Calculated properties

Crystal & Space group & Method & Formation energy from the elements [eV/atom] \\
\hline
Fr$_2$NaScBr$_2$Cl$_4$ & I4/mmm & r2SCAN+SOC & -2.29 \\
AgSn$_4$ intermetallic & I4/mmm & PET-OMat-S (machine-learned potential) & 0.03 \\